DFT results

When aqueous-phase [CeCl(H2O)7]2+ (dodecahedral, doublet) is calculated with B3LYP-D4/C-PCM with 12 explicit outer waters, the ⟨d(Ce–Cl)⟩ is 2.996 Å, the d$_{avg}$(Ce–OH₂) is 2.576 Å, the number of H-bonds donated by the solute to the outer waters is 13 and the number of HOH···solute hydrogen bonds from the outer waters is 6.